Calculated properties

Pt2PdRh21 in Immm / DFT (r2SCAN) / D_calc 13.24 g/cm^3 / average nearest-neighbor distance ⟨dNN⟩ 2.694 Å / lattice parameter a 5.396 Å / unit-cell parameter b 7.630 Å / c lattice constant 16.19 Å / average nearest-neighbor distance at the 12-coordinate Pd site 2.700 Å
Zn2Mo2C in P63/mmc / DFT (r2SCAN) / D_calc 7.669 g/cm^3 / average nearest-neighbor distance ⟨dNN⟩ 2.318 Å / lattice parameter a 2.989 Å / c lattice constant 18.73 Å / average nearest-neighbor distance at the 10-coordinate Zn site 2.890 Å